First-principles data

- orthorhombic In3P2Sb (space group Imm2), in the unit cell of In3P2As: HISS calculated band gap 1.33 eV
- monoclinic ZnC2N2S2 (space group C2/m): rVV10 electron band mass 1.17 m₀
- tetragonal intermetallic Mn2InSn (space group P4/mmm): DFT (r2SCAN) (remark: not the ground state; doubtful) E_f 0.07 eV/atom
- tetragonal germanium (space group P43212), under +3.38% shear between [110] and [001]: GFN1-xTB (tight binding) energy difference ΔE with respect to the unstrained lattice 3.058 meV per atom, stress in shear 1.294 GPa
- KSeO2F (space group P21/m), -0.8% uniaxial strain along [100]: MACE-MPA-0 (machine-learned potential) energy difference ΔE with respect to the unstrained lattice 0.147 meV per atom, σ (uniaxial, tension positive) -0.284 GPa
- monoclinic potassium copper silver carbide (K3Cu2AgC6) (space group C2/m): PET-MAD-S 1.6+D3(BJ) (machine-learned potential) bulk modulus K 35 GPa
- MgBe3Se4 (space group P63mc): DFT-PBEsol E_f -0.85 eV/atom
- tetragonal magnesium bismuth oxide (MgBi2O6) (space group P42/mnm), +0.5% (001) biaxial strain: DFT (r2SCAN) perpendicular strain ε⊥ along the (001) normal -0.337 %
- Ga3PAs2 (space group I4/mmm): hybrid DFT (HSE06) calculated band gap 0.00 eV
- SrAg5 (space group F-43m), at 1 GPa: r2SCAN+D3(BJ)+SOC (remark: doubtful) DOS within ~0.2 eV of EF 0.483 states/eV per atom
- rhombohedral intermetallic Ti2IrNi3 (space group R-3m): DFT-PBEsol lowest zone-centre optic mode frequency (negative when imaginary) -71.38 1/cm
- cubic intermetallic MgPtAgIn (space group F-43m), in the unit cell of MgPtCuIn: PET-OMAD-S (machine-learned potential) (remark: without LO-TO splitting) highest optical phonon frequency at Γ 272 1/cm
- Zr3TiP2S4 (space group Pm): rVV10 DOS within ~0.2 eV of EF 0.470 states/eV per atom, G_Hill 29.68 GPa, isotropic Young's modulus in the Voigt–Reuss–Hill (VRH) scheme 75.00 GPa, νH 0.263
- triclinic tin lead oxide (SnPb2O4) (space group P1), ε_biax = +4.5% in the (001) plane, all other strains zero: r2SCAN+rVV10 lowest zone-centre optic mode frequency (negative when imaginary) 48.75 1/cm
- trigonal TaCr2SiC4 (space group P3m1), at a pressure of 4.5 GPa: hybrid DFT (HSE06) cell volume per atom 11.4 A^3/atom
- SnPt2Se6 (space group P-3m1): rVV10 calculated band gap 0.00 eV
- triclinic K4ICl7 (space group P1): hybrid DFT (HSE06) calculated band gap 2.88 eV
- trigonal Mg2Al2S3Te2 (space group P-3m1), -1.6% (0001) biaxial strain: r2SCAN+D3(BJ) energy difference ΔE with respect to the unstrained lattice 4.715 meV per atom, mean biaxial stress (tension positive) -2.036 GPa
- orthorhombic yttrium palladium germanide (Y2PdGe) (space group Amm2): MACE-MPA-0 (machine-learned potential) G_Hill 33.10 GPa, isotropic Young's modulus in the Voigt–Reuss–Hill (VRH) scheme 86.65 GPa, νH 0.309, longitudinal sound speed in the polycrystalline material 4.326 km/s, vt (polycrystal) 2.274 km/s, elastic Debye temperature θD 265.6 K
- trigonal gallium aluminum arsenide (GaAl3As4) (space group P-3m1): SevenNet-l3i5 (machine-learned potential) E_f -0.21 eV/atom
- triclinic Zr3PtS4Se2Te2 (space group P1): PET-OMat-S+D3(BJ) (machine-learned potential) (remark: without LO-TO splitting) highest optical phonon frequency at Γ 328 1/cm
- monoclinic cesium thallium indium oxide (Cs3Tl2InO6) (space group C2/m): DFT (r2SCAN) electron band mass 0.32 m₀
- MgScAu2Si2 (space group P-6m2): PET-OMAD-S (machine-learned potential) cell volume per atom 17.1 A^3/atom
- orthorhombic Cs2VI3F (space group Immm): DFT (r2SCAN) lowest zone-centre optic mode frequency (negative when imaginary) 27.27 1/cm
- orthorhombic CSi3 (space group Fmm2): mBEEF calculated band gap 0.00 eV
- ZrGe2N4 (space group R3m): DFT (r2SCAN) (remark: doubtful) mh* (harmonic average over directions) 0.545 m₀
- KBaSF (space group P4/nmm): DFT-PBEsol mh* (harmonic average over directions) 1.594 m₀, G_Hill 15.26 GPa, isotropic Young's modulus in the Voigt–Reuss–Hill (VRH) scheme 40.11 GPa, elastic constant C11 66.88 GPa, elastic constant C12 14.76 GPa
- Ca3Pd2 (space group Immm): DFT (r2SCAN) cell volume per atom 25.7 A^3/atom
- BaSrMoWO8 (space group I-4m2): HSE06+BSE exciton binding energy (lowest direct state) 2.248 eV, energy of the lowest optically active exciton 3.650 eV, RI at 589 nm (incl. excitons) 1.848
- orthorhombic yttrium gallium nitride (Y4GaN5) (space group Immm), in the unit cell of Sc4GaN5: OFR2 calculated direct band gap 0.546 eV
- trigonal barium calcium copper silicide (BaCaCu2Si2) (space group P-3m1): MACE-MPA-0 (machine-learned potential) cell volume per atom 22.7 A^3/atom
- trigonal copper nickel oxide (Cu2NiO2) (space group P-3m1): WC total magnetic moment per atom 0.20 Bohr magnetons per atom